1. α-cristobalite SiO2(101) with 4.9 single silanols per nm², reaction O-H* + SbCl3 → O-SbCl2* + HCl (first ligand exchange), 1.63 nm² cell: transition-state theory on r2SCAN+rVV10 (remark: this method missed its lab check on barriers; the products lie above the transition state) log10 of the rate coefficient in s⁻¹ for crossing the barrier out of the adsorbed state at 300 °C 6.8, log10 of the rate coefficient in s⁻¹ for crossing the barrier out of the adsorbed state at 400 °C 7.5
2. otherwise H-saturated Si(110), reaction SiH2Cl2(g) → SiH2Cl* + Cl* (dissociative adsorption) at two top atoms that face each other across a trough (bare Si and bare Si), lateral cell area of 1.25 nm²: transition-state theory on r2SCAN+rVV10 (remark: this method missed its lab check on barriers; a lower path may exist) log10 of the rate coefficient in s⁻¹ for crossing the barrier out of the adsorbed state at 800 °C 9.8
3. H-terminated Ge(100)-(2×1) with one H per dimer atom, reaction Ge-H* + AlMe2(OiPr) → Ge-Me* + AlHMe(OiPr) (ligand's swap with surface hydrogen), lateral cell area of 1.28 nm²: transition-state theory on HSE06-D3(BJ)//r2SCAN+rVV10 (remark: not checked against measurements) log10 of the rate coefficient in s⁻¹ for crossing the barrier out of the adsorbed state at 100 °C -3.5, log10 of the rate coefficient in s⁻¹ for crossing the barrier out of the adsorbed state at 200 °C -0.3, log10 of the rate coefficient in s⁻¹ for crossing the barrier out of the adsorbed state at 300 °C 1.8, log10 of the rate coefficient in s⁻¹ for crossing the barrier out of the adsorbed state at 400 °C 3.3
4. β-Si3N4(0001) with 6.0 NH2 and 6.0 NH per nm², reaction N-H* + SiH3Me → N-SiH2Me* + H2 (first ligand exchange), 1.50 nm² cell: transition-state theory on r2SCAN+rVV10 (remark: this method missed its lab check on barriers) common logarithm of the rate coefficient in s⁻¹ for reaction from the adsorbed state at T = 300 °C -0.6, common logarithm of the rate coefficient in s⁻¹ for reaction from the adsorbed state at T = 400 °C 1.2
5. otherwise clean InP(110), reaction SiH3* → SiH2* + H* (decomposition of an adsorbed fragment; the group's H moves to a surface P atom that is three or more bonds from its site, and its Si atom bonds to a surface In atom that is two bonds from its site) at two bonded surface atoms (In-SiH3 and P-H), 1.47 nm² cell: transition-state theory on ωB97M-V//r2SCAN+rVV10 (remark: r2SCAN+rVV10 missed its lab check on barriers) log k (base 10, s⁻¹), 400 °C -1.9, log k (base 10, s⁻¹), 550 °C 0.7, log k (base 10, s⁻¹), 700 °C 2.5
6. clean Si(001)-2×1, reaction PH3(g) → PH2* + H* (dissociative adsorption) at neighbouring atoms of two dimers in one row (bare Ge and bare Ge), 2.36 nm² cell: transition-state theory on rev-vdW-DF2//r2SCAN+rVV10 (remark: r2SCAN+rVV10 missed its lab check on barriers; a state with two lone dangling bonds may have a lower, spin-polarized form; the adsorbed state is at another site) log10 of the rate coefficient in s⁻¹ for crossing the barrier out of the adsorbed state at 400 °C 6.6, log10 of the rate coefficient in s⁻¹ for crossing the barrier out of the adsorbed state at 600 °C 8.0, log10 of the rate coefficient in s⁻¹ for crossing the barrier out of the adsorbed state at 800 °C 8.8, log10 of the rate coefficient in s⁻¹ for crossing the barrier out of the adsorbed state at 1000 °C 9.4
7. clean (11-20) surface of InN, reaction Ga(CH3)3(g) → Ga(CH3)2* + CH3* (dissociative adsorption; Ga(CH3)2 goes to the N atom and CH3 to the In atom) at two bonded surface atoms (bare In and bare N), lateral cell area of 1.40 nm²: transition-state theory on HSE06-D3(BJ)//r2SCAN+rVV10 (remark: r2SCAN+rVV10 missed its lab check on barriers; a barrierless path may exist) log10 of the rate coefficient in s⁻¹ for crossing the barrier out of the adsorbed state at 400 °C 12.1
8. hydroxylated anatase TiO2(001) with 4.7 terminal OH/nm², reaction O-H* + O-TiBr3* → (O)2TiBr2* + HBr (later ligand exchange; following O-H* + TiBr4 → O-TiBr3* + HBr; the grafted Ti is bonded to one O and one OH of the surface), lateral cell area of 1.28 nm²: transition-state theory on HSE06-D3(BJ)//r2SCAN+rVV10 (remark: r2SCAN+rVV10 missed its lab check on barriers) log k (base 10, s⁻¹), 100 °C 7.0, log k (base 10, s⁻¹), 200 °C 8.2, log k (base 10, s⁻¹), 300 °C 8.9, log k (base 10, s⁻¹), 400 °C 9.4
9. adsorbate-free Cu(111), reaction OH* → O* + H* (ligand's decomposition on a metal; following H2O → OH* + H), lateral cell area of 0.88 nm²: transition-state theory on rev-vdW-DF2//r2SCAN+rVV10 (remark: not checked against measurements) log k (base 10, s⁻¹), 100 °C -6.6, log k (base 10, s⁻¹), 200 °C -2.5, log k (base 10, s⁻¹), 300 °C 0.2, log k (base 10, s⁻¹), 400 °C 2.1
10. chlorinated α-Al2O3(0001) with 5.1 terminal Cl and 5.1 bridging OH per nm², reaction O-H* + SiCl4 → O-SiCl3* + HCl (first ligand exchange), lateral cell size 1.37 nm²: transition-state theory on r2SCAN+rVV10 (remark: this method missed its lab check on barriers) common logarithm of the rate coefficient in s⁻¹ for reaction from the adsorbed state at T = 300 °C -15.9, common logarithm of the rate coefficient in s⁻¹ for reaction from the adsorbed state at T = 400 °C -11.9
11. clean β2(2×4)-reconstructed InAs(001), reaction PH2C(CH3)3(g) → PHC(CH3)3* + H* (dissociative adsorption; PHC(CH3)3 goes to the In atom and H to the As atom) at a threefold atom at the trench's edge and the dimer atom that it bears (bare In and bare As), lateral cell area of 2.96 nm²: transition-state theory on rev-vdW-DF2//r2SCAN+rVV10 (remark: r2SCAN+rVV10 missed its lab check on barriers) log10 of the rate coefficient in s⁻¹ for crossing the barrier out of the adsorbed state at 400 °C 4.3, log10 of the rate coefficient in s⁻¹ for crossing the barrier out of the adsorbed state at 550 °C 5.9, log10 of the rate coefficient in s⁻¹ for crossing the barrier out of the adsorbed state at 700 °C 7.0
12. otherwise H-covered Al0.5Ga0.5N(0001), reaction NH3(g) + CH3* → NH2* + CH4(g) (exchange with a surface group; the molecule's H atom bonds to the surface group's C atom, and the rest of the molecule stays on the surface) at a surface Ga atom, H on three top atoms in four, a neighbouring Ga bears H, 1.02 nm² cell: transition-state theory on rev-vdW-DF2//r2SCAN+rVV10 (remark: not checked against measurements; one random arrangement of the alloy) common logarithm of the rate coefficient in s⁻¹ for reaction from the adsorbed state at T = 700 °C 6.3, common logarithm of the rate coefficient in s⁻¹ for reaction from the adsorbed state at T = 900 °C 7.5, common logarithm of the rate coefficient in s⁻¹ for reaction from the adsorbed state at T = 1100 °C 8.4
13. otherwise uncovered (110) surface of GaAs, reaction Ga(C2H5)2* → GaC2H5* + H* + C2H4(g) (β-hydride elimination; the group's β H atom goes to a surface Ga atom that is three or more bonds from its site) at two bonded surface atoms (Ga-H and As-Ga(C2H5)2), lateral cell area of 1.35 nm²: transition-state theory on rev-vdW-DF2//r2SCAN+rVV10 (remark: not checked against measurements; the products lie above the transition state) log k (base 10, s⁻¹), 400 °C 4.3, log k (base 10, s⁻¹), 550 °C 5.8, log k (base 10, s⁻¹), 700 °C 6.9
14. (NH2 + H)/AlN(10-10) at a coverage of one NH2 on each surface Al and one H on each surface N, reaction N-AlCl2* + NH2 → N-AlCl(NH2)* + Cl (ligand's substitution by a radical; following N-H* + AlCl3 → N-AlCl2* + HCl; the grafted Al is bonded to one N and two NH2 of the surface), lateral cell size 0.93 nm²: transition-state theory on rev-vdW-DF2//r2SCAN+rVV10 (remark: not checked against measurements; a barrierless path may exist; the products lie above the transition state) common logarithm of the rate coefficient in s⁻¹ for reaction from the adsorbed state at T = 300 °C 7.8, common logarithm of the rate coefficient in s⁻¹ for reaction from the adsorbed state at T = 400 °C 8.3